DFT results

compound & space group & case & theory & remark & result \\
\hline
PtMoTiHf & #99 & - & DFT-HSE06 & - & lowest ω$_{opt}$(Γ) (< 0 if imaginary) 83.37 1/cm \\
copper gallium oxide & #122 & - & DFT-PBEsol & - & lowest ω$_{opt}$(Γ) (< 0 if imaginary) -75.08 1/cm \\
Al$_{4}$GaInPd$_{4}$ & #12 & 3 GPa & MACE-MPA-0 (machine-learned potential) & - & lowest ω$_{opt}$(Γ) (< 0 if imaginary) 46.54 1/cm \\
tetrataenite (FeNi) & - & +1% equibiaxial strain in (110) & DFT (LDA) & - & lowest ω$_{opt}$(Γ) (< 0 if imaginary) 204.2 1/cm \\
ZrBi$_{2}$CaO$_{6}$ & #146 & 6 GPa & DFT-r2SCAN & - & lowest ω$_{opt}$(Γ) (< 0 if imaginary) 83.46 1/cm; mean high-frequency relative permittivity 5.358; n$_{∞}$ (orientational average) 2.315; signed birefringence (n$_{ε}$ − n$_{ω}$) -0.079 \\
MgSiPBi & #24 & - & DFT-PBEsol & - & lowest ω$_{opt}$(Γ) (< 0 if imaginary) 48.19 1/cm \\
lithium hexafluoroplumbate & #162 & - & DFT-PBEsol & - & lowest ω$_{opt}$(Γ) (< 0 if imaginary) 131.2 1/cm; mean high-frequency relative permittivity 2.601; directionally averaged lattice thermal conductivity κ$_{L}$ at room temperature 3.195 W/(m K); 300 K lattice thermal conductivity (LTC) transverse to the c axis 2.947 W/(m K); c-axis component of the lattice thermal conductivity tensor at room temperature 3.693 W/(m K); mean phonon thermal conductivity κ$_{ph}$ at room temperature, excluding phonon-isotope scattering 3.198 W/(m K) \\
Zn$_{3}$CdS$_{3}$Se & #25 & - & DFT-r2SCAN & - & lowest ω$_{opt}$(Γ) (< 0 if imaginary) 55.24 1/cm; mean high-frequency relative permittivity 5.714; n$_{∞}$ (orientational average) 2.390 \\
VFe2ZnN & P4/mmm & - & DFT-r2SCAN & not the ground state & lowest ω$_{opt}$(Γ) (< 0 if imaginary) 138.8 1/cm \\
Ga$_{2}$AsSb & #156 & uniaxial strain ∥ [11-20]: +2.4% & DFT-r2SCAN & - & lowest ω$_{opt}$(Γ) (< 0 if imaginary) 40.03 1/cm \\
Zr$_{3}$HfSe$_{6}$Te$_{2}$ & #156 & (0001) biaxial strain, ε$_{∥}$ = +1.5%, ε$_{⊥}$ = 0 & rVV10 & - & lowest ω$_{opt}$(Γ) (< 0 if imaginary) 14.78 1/cm \\
Mn$_{4}$NbTi & #216 & - & DFT-r2SCAN & doubtful & lowest ω$_{opt}$(Γ) (< 0 if imaginary) 168.3 1/cm \\
GaSiIO$_{6}$ & #149 & - & DFT-r2SCAN & - & lowest ω$_{opt}$(Γ) (< 0 if imaginary) -131.3 1/cm; mean high-frequency relative permittivity 6.221; n$_{∞}$ (orientational average) 2.494; signed birefringence (n$_{ε}$ − n$_{ω}$) -0.217 \\
AlGaB$_{3}$N$_{5}$ & #160 & 10 GPa & DFT-PBEsol & - & lowest ω$_{opt}$(Γ) (< 0 if imaginary) 120.0 1/cm; directionally averaged lattice thermal conductivity κ$_{L}$ at room temperature 78.23 W/(m K); 300 K lattice thermal conductivity (LTC) transverse to the c axis 104.3 W/(m K); mean phonon thermal conductivity κ$_{ph}$ at room temperature, excluding phonon-isotope scattering 84.28 W/(m K) \\
C$_{2}$H$_{3}$CuClN & #11 & - & r²SCAN+D3(BJ) & - & lowest ω$_{opt}$(Γ) (< 0 if imaginary) 21.10 1/cm \\
Sr$_{4}$SiGeO$_{8}$ & #22 & +0.75% shear, axes [100] and [001] & DFT-HSE06 & - & lowest ω$_{opt}$(Γ) (< 0 if imaginary) 72.73 1/cm \\